crystal, symmetry, system, functional, remark, N(E) within ~0.4 eV of EF [states/eV per atom]
cubic Al₃S₄, Fd3̄m, "neutral vacant S site (Va_S), 56 atoms per supercell", r²SCAN, -, 0.177
Ga4Sb3P, P-43m, "Te substituting for Sb, 16.7% Te", PBEsol, doubtful, 0.202
trigonal Sn₂In₃Ag₃, P3m1, "Pb on the In site (Pb_In) (next to 9 In and 3 Sn), substituted fraction x = 1/12", PBE, -, 0.386
trigonal GaIn₂Sb₃, P3m1, "Hf on the In site (Hf_In) (site 2 of 2), substituted fraction x = 1/8", PBEsol, -, 0.266
epsilon-InAu₃, -, "Cd on the In site (Cd_In), 25% Cd doping", revTPSS, -, 0.309
orthorhombic NiPdSi₂, Pmc2₁, "Li on the Pd site (Li_Pd), 25% Li doping", PBEsol, -, 0.283
NiAl3, Cmmm, -, r²SCAN, -, 0.382
RbKW2O6, Fm-3m, -, r2SCAN+rVV10, -, 0.201